Simulation summary

Task: estimate the PET-MAD-S 1.6 (machine-learned potential) result for a copper-for-palladium substitution in C15 Laves phase BaPd₂ (1 in every 16 substituted).
Answer: substitution energy 0.76 eV

Task: estimate the rev-vdW-DF2 result for a selenium-for-tellurium substitution (site 1 of 8) in ordered W₀.₂₅Mo₀.₇₅Te₂ (Pm, no. 6) (1 in every 16 substituted).
Answer: substitution energy -0.61 eV

Task: estimate the DFT-PBE result for a tantalum-for-titanium substitution (next to 4 Ge, 2 Si and 6 Ti) in TiVSiGe (Pmm2, no. 25) (1 in every 8 substituted).
Answer: substitution energy 0.58 eV

Q: What does PET-OMat-S (machine-learned potential) give for a tungsten-for-hafnium substitution in C15 HfZn₂ (1 in every 8 substituted)?
A: The substitution energy is 1.06 eV.

Task: estimate the MACE-MPA-0 (machine-learned potential) result for a tin-for-gallium substitution in lithium gallium telluride (LiGaTe₂) (R3m, no. 160) (1 in every 7 substituted).
Answer: substitution energy 0.43 eV

Task: estimate the DFT-PBEsol result for a silicon-for-phosphorus substitution in Ca₂SnPCl₃ (P4/mmm, no. 123) (1 in every 4 substituted).
Answer: substitution energy 1.59 eV

Q: What does MACE-MPA-0 (machine-learned potential) give for As substituting for Se in Cd2Hg2SeTe3 (P3m1) (1 in 4)?
A: The substitution energy is 0.77 eV.

Task: estimate the MACE-MPA-0+D3(BJ) (machine-learned potential) result for a bismuth-for-zinc substitution in ordered Mg₀.₅Zn₀.₅O (P4/mmm, no. 123) ((001)-oriented, in-plane biaxial strain of +3%, 1 of 8 sites doped).
Answer: substitution energy 3.47 eV

Task: estimate the DFT-PBEsol result for a titanium-for-tungsten substitution (next to 2 Ge and 8 Si) in W₂MoGe₂Si₄ (Fmm2, no. 42) (1 in every 6 substituted).
Answer: substitution energy -0.55 eV

Q: What does BLYP+D3 give for a tin-for-bismuth substitution in Ga₂SbBi (I4̄2d, no. 122) (1 in every 8 substituted) (remark: doubtful)?
A: The substitution energy is 0.11 eV.

Q: What does LAK give for S substituting for N in H4NF (P63mc) (1 in 6) (remark: doubtful: it includes the strain energy of another functional's geometry)?
A: The substitution energy is 5.01 eV.

Q: What does PBE+D3(BJ) give for a sulfur-for-phosphorus substitution (site 4 of 5) in ordered Ga₀.₆Al₀.₄P (Cm, no. 8) (1 in every 15 substituted) (remark: doubtful: it includes the strain energy of another functional's geometry)?
A: The substitution energy is 0.33 eV.

Q: What does DFT (LDA) give for In substituting for Sn in K2Sn2O3 (I213) (1 in 8) (remark: doubtful: it includes the strain energy of another functional's geometry)?
A: The substitution energy is 0.85 eV.

Task: estimate the DFT-PBEsol result for K substituting for Ba in cubic BaSnO3 (Pm-3m) (1 in 8) (remark: doubtful: it includes the strain energy of another functional's geometry).
Answer: substitution energy 4.32 eV

Task: estimate the rev-vdW-DF2 result for a silicon-for-antimony substitution in GaAlSbBi (R3m, no. 160) (1 in every 7 substituted) (remark: doubtful: it includes the strain energy of another functional's geometry).
Answer: substitution energy 0.73 eV

Task: estimate the PET-MAD-S 1.6 (machine-learned potential) result for a sodium-for-zirconium substitution in Hf₃ZrMo₂N₆ (R3, no. 146) (1 in every 4 substituted).
Answer: substitution energy 1.45 eV

Q: What does DFT (r2SCAN) give for a tungsten-for-molybdenum substitution (site 3 of 3) in Ti₃Mo₃Al₂C₄ (P3m1, no. 156) (1 in every 12 substituted)?
A: The substitution energy is 0.22 eV.

Q: What does DFT-PBE give for a boron-for-silicon substitution (site 6 of 7) in ordered Ge₀.₁₂₅Si₀.₈₇₅ (R3m, no. 160) (1 in every 28 substituted)?
A: The substitution energy is 0.88 eV.

Task: estimate the LAK result for a cobalt-for-titanium substitution in O3-NaTiO₂ (1 in every 7 substituted) (remark: doubtful: it includes the strain energy of another functional's geometry).
Answer: substitution energy 2.16 eV

Task: estimate the MACE-MPA-0 (machine-learned potential) result for a bromine-for-boron substitution in manganese aluminum boride MAB phase (1 in every 10 substituted).
Answer: substitution energy 7.99 eV

Task: estimate the DFT (LDA) result for Pb substituting for Al (site 3 of 3) in GaAl3As4 (R3m) (1 in 12).
Answer: substitution energy 2.09 eV

Task: estimate the PBE+D3(BJ) result for a sulfur-for-bromine substitution in Cu₂SeBr (R3m, no. 160) (1 in every 7 substituted) (remark: doubtful: it includes the strain energy of another functional's geometry).
Answer: substitution energy 0.18 eV

Q: What does MACE-MPA-0 (machine-learned potential) give for a cobalt-for-silicon substitution (site 1 of 3) in ordered Sn₀.₂₅Si₀.₂₅Ge₀.₅ (Pm, no. 6) (1 in every 6 substituted)?
A: The substitution energy is 0.99 eV.

Task: estimate the DFT (LDA) result for an arsenic-for-selenium substitution in ordered MgSe₀.₂₅Te₀.₇₅ (P4̄m2, no. 115) (1 in every 4 substituted) (remark: doubtful: it includes the strain energy of another functional's geometry).
Answer: substitution energy 2.67 eV

Q: What does DFT-PBEsol give for Pb substituting for Ga (site 1 of 2) in InGa2Al3As6 (Pm) (1 in 4) (remark: doubtful)?
A: The substitution energy is 1.49 eV.

Task: estimate the DFT (r2SCAN) result for an ytterbium-for-titanium substitution in titanium dioxide (TiO₂) (P6₂22, no. 180) (1 in every 9 substituted) (remark: doubtful: it includes the strain energy of another functional's geometry).
Answer: substitution energy 3.47 eV

Q: What does DFT-PBE give for a niobium-for-titanium substitution in C54-titanium disilicide (1 in every 12 substituted)?
A: The substitution energy is -0.06 eV.

Q: What does DFT-PBEsol give for Si substituting for C (next to 6 W) in TiW3C2N2 (P3m1) (1 in 8)?
A: The substitution energy is 3.50 eV.

Q: What does DFT-PBEsol give for a bismuth-for-tellurium substitution (next to 3 Ti) in a sheet of TiPtSe₂Te₂ (1 in every 8 substituted)?
A: The substitution energy is 0.87 eV.

Task: estimate the PET-OMat-S+D3(BJ) (machine-learned potential) result for Li substituting for Hg in Hg2ZnTe3 (C2) (1 in 8).
Answer: substitution energy -1.02 eV

Task: estimate the DFT-PBE result for a zinc-for-cobalt substitution (4-fold site) in tricobalt tetrasulfide (Co₃S₄) (I4₁/amd, no. 141) (1 in every 12 substituted).
Answer: substitution energy -0.16 eV

Task: estimate the DFT (r2SCAN) result for a sulfur-for-nitrogen substitution in ordered Ta₀.₅Nb₀.₅N (P6̄m2, no. 187) (1 in every 24 substituted).
Answer: substitution energy 3.52 eV